First-principles data

MoTi (space group No. 166); r2SCAN+rVV10 (remark: doubtful: it includes the strain energy of another functional's geometry); energy relative to the Pmm2 structure 282.3 meV/atom
TiZrSr$_{2}$O$_{6}$ (space group No. 99); SevenNet-0 (machine-learned potential); energy relative to the Pmm2 structure 5.95 meV/atom
Pb2ZrTiO6 (space group R3m); DFT (PBE); energy relative to the Pmm2 structure 5.19 meV/atom
SnZrSr$_{2}$O$_{6}$ (space group No. 87); DFT (PBEsol); energy relative to the Pmm2 structure -48.50 meV/atom
Pb$_{4}$SSe$_{3}$ (space group No. 123); r2SCAN+rVV10; energy relative to the Pmm2 structure 0.14 meV/atom
Fe$_{4}$STe$_{3}$ (space group No. 38); PET-OMat-S (machine-learned potential) (remark: doubtful: it includes the strain energy of another functional's geometry); energy relative to the Pmm2 structure -0.70 meV/atom
TiSnPb$_{2}$O$_{6}$ (space group No. 99); DFT (PBE) (remark: doubtful: it includes the strain energy of another functional's geometry); energy relative to the Pmm2 structure -10.71 meV/atom
ZnMgO$_{2}$ (space group No. 156); PBEsol+U; energy relative to the Pmm2 structure -21.36 meV/atom
Ta2O5 (space group Cmmm); MACE-MPA-0+D3(BJ) (machine-learned potential) (remark: doubtful); energy relative to the Pmm2 structure -21.38 meV/atom
zinc-blende SiGe; r2SCAN+rVV10; energy relative to the Pmm2 structure 3.20 meV/atom
Ba2ZrTiO6 (space group Pmm2), started as Pm; rigid-ion Morse (force field); energy relative to the Pmm2 structure 0.00 meV/atom
B2 CoAl (space group Pm-3m); DFT-LDA (remark: doubtful: it includes the strain energy of another functional's geometry); energy relative to the Pmm2 structure -359.1 meV/atom
zinc-blende silicon carbide; DFT-LDA (remark: doubtful: it includes the strain energy of another functional's geometry); energy relative to the Pmm2 structure -1080 meV/atom
Zr$_{2}$SrBaO$_{6}$ (space group No. 65); optB88-vdW (remark: doubtful: it includes the strain energy of another functional's geometry); energy relative to the Pmm2 structure -5.07 meV/atom
Co$_{3}$Fe (space group No. 123); DFT (PBEsol) (remark: doubtful: it includes the strain energy of another functional's geometry); energy relative to the Pmm2 structure -16.94 meV/atom
SiSn (space group Fm-3m); DFT (PBE) (remark: doubtful: it includes the strain energy of another functional's geometry); energy relative to the Pmm2 structure 185.2 meV/atom
Pb$_{2}$SSe (space group No. 166); AM05; energy relative to the Pmm2 structure -10.34 meV/atom
Sn$_{2}$SSe (space group No. 166); PW91 (remark: doubtful: it includes the strain energy of another functional's geometry); energy relative to the Pmm2 structure -5.43 meV/atom
Ta$_{2}$S$_{5}$ (space group No. 55); DFT (PBEsol); energy relative to the Pmm2 structure -20.70 meV/atom